{"formula": "orthorhombic AlZnON", "sg": "Pmc2₁", "xc": "HSE06", "remark": "with a line 91% as strong at 775 cm⁻¹", "strongest infrared line in HSE06 [cm⁻¹]": 546}
{"formula": "pseudobrookite-type Ti₂CoO₅", "xc": "HSE06", "strongest infrared line in HSE06 [cm⁻¹]": 384, "strength of the strongest infrared line in HSE06 [km/mol per formula unit]": 2828, "strength per volume of all the infrared lines in HSE06 [km/mol per Å³]": 124.82, "share of the strongest infrared line in the strength of all, in HSE06 [%]": 25, "highest vibration at Γ, without the longitudinal shift, in HSE06 [cm⁻¹]": 793}